DFT results

BaTeSe (Fmmm), +0.5% biaxial strain in the (010) plane | PBEsol | largest Te–ligand distance in the first coordination shell 2.762 Å | lattice strain perpendicular to the (010) planes -0.184 %
In<sub>3</sub>Cu<sub>5</sub>O<sub>4</sub> (Pm) | HSE06 (remark: doubtful: the step to a band edge, which was taken from another method's bands, may not hold here) | calculated band gap 0.51 eV
yttrium oxide (R-3m) | LDA | formation energy per atom -2.82 eV atom⁻¹ [observed: Y2O3 (cubic, Ia-3): formation enthalpy -455.4 kcal/mol, or -3.95 eV/atom (298 K)]
WHfCSi (R3m), constrained to the WTiCSi lattice | PBEsol | near-Fermi-level density of states (DOS, window half-width ≈ 0.2 eV) 0.573 states/eV per atom | average band velocity magnitude at E<sub>F</sub> 4.322 10⁵ m/s